Computed values

Q: What does LC-ωPBE-D3(BJ)/SMD//B3LYP-D4 give for the aqueous reaction H3PO4 + Zn(OH)(OZn(OH)(H2O)2)(H2O)2 → Zn(OH)(OP(O)(OH)2)(H2O)2 + Zn(OH)2(H2O)2 (pure water as a continuum only, non-dissociated solutes at 1 mol/L) (remark: checked against only a few measurements)?
A: The Gibbs energy of reaction at 25 °C is -20.7 kJ/mol.

Q: What does transition-state theory on HSE06-D3(BJ)//r2SCAN+rVV10 give for the reaction N-H* + MoCl5 → N-MoCl4* + HCl at a full inhibitor layer of benzoic acid (bound by PhCOOH + NH2* → C7H5O2* + NH3; 4.3 per nm²) on amorphous Si3N4 with 4.3×10¹⁴ cm⁻² NH2 and 4.3×10¹⁴ cm⁻² NH (lateral cell area 1.16 nm², under 10 Pa of gas) (remark: not checked against measurements; a higher saddle may lie on the way; an unconfirmed saddle; its edge-sharing tetrahedra may be unusually reactive; its electronic state is in doubt; one patch of a glass that a learned potential made; the slab has a lower form; with estimated vibrations)?
A: The Arrhenius activation energy of the reaction from the adsorbed state (400 °C) is 2.10 eV and the log10 of the rate constant of the reaction from the adsorbed state in s⁻¹ (400 °C) is -5.0.